Within MACE-MPA-0 (machine-learned potential), SrRuN3 in Cmcm, orthorhombic (remark: without LO-TO splitting) is found to have a highest-frequency Γ mode without LO–TO splitting of 1228 cm⁻¹. Within hybrid DFT (HSE06), Ru2CoPt4Cu in P4/mmm, tetragonal (remark: doubtful) is found to have a ΔHf of -0.1 eV atom⁻¹. Within DFT (r2SCAN), ordered PtSi0.25Ge0.75 in Pm, monoclinic (-2% (100) biaxial strain) is found to have an electronic DOS in a window of about ±0.2 eV centered on the Fermi energy of 0.234 states/eV per atom, a strain-induced change in total energy of 9.602 meV/atom and a ⟨σ∥⟩ (tension positive) of -4.682 GPa. Within DFT (PBEsol), ordered Cs0.5Rb0.5CuF3 in I422, tetragonal (6 GPa) is found to have a volume of 13 A^3/atom.